[HSE06 hybrid DFT] rhombohedral LAO [R-3c], Zn_i defect (remark: this charge state isn't settled): nearest-neighbour Zn–O distance, charge state -2 = 2.17 angstrom